## CdTe [#216], isotropic in-plane tensile strain, (100) orientation, out-of-plane lattice spacing optimized
PBEsol results
remark: past the first instability in r2SCAN
mean in-plane true stress (at 20% biaxial strain): 5.60 GPa
mean in-plane true stress (at 21% biaxial strain): 5.54 GPa
mean in-plane true stress (at 22% biaxial strain): -1.91 GPa

## monoclinic Ga2O3, zinc-for-gallium substitution next to a germanium-for-gallium substitution (Zn_Ga–Ge_Ga), most stable configuration of each charge state
HSE06 results
remark: the pair may not be bound; the supercell may bias an open shell's anisotropy; not checked against measurements
change in formation energy at a hydrostatic volume change of -1.5% (charge +2, Fermi level at the valence band top): 78 meV
change in formation energy at a hydrostatic volume change of +1.5% (charge +2, Fermi level at the valence band top): -82 meV
change in formation energy at -2% biaxial strain in the (001) plane (charge +2, Fermi level at the valence band top): 214 meV
change in formation energy at +2% biaxial strain in the (001) plane (charge +2, Fermi level at the valence band top): -65 meV
change in formation energy at -1% strain under uniaxial stress along [100] (charge +2, Fermi level at the valence band top): 40 meV
change in formation energy at +1% strain under uniaxial stress along [100] (charge +2, Fermi level at the valence band top): -40 meV

## polar orthorhombic (Pca21) Hf0.5Zr0.5O2, (011) film at +2% biaxial strain, one quasi-random Hf16Zr16O64 cell, uniform polarization reversal through the tetragonal structure
r2SCAN results
remark: not checked against measurements; the tetragonal structure is distorted
spontaneous polarization (half the charge switched along c): 45.3 μC/cm²

## cubic BN, magnesium-for-boron substitution next to a beryllium-for-boron substitution (Mg_B–Be_B), charge -1, spin 1/2, about Cs symmetry, nucleus: N with 2 B at 1.49 Å, 1 Be at 1.64 Å and 1 Mg at 1.85 Å, with the most spin
r2SCAN on HSE06 geometries results
remark: in a test radical the isotropic part was over 25% off the all-electron value
isotropic ¹⁴N hyperfine coupling a: 39.3 MHz
axial ¹⁴N hyperfine coupling b (A∥ = a + 2b): 27.5 MHz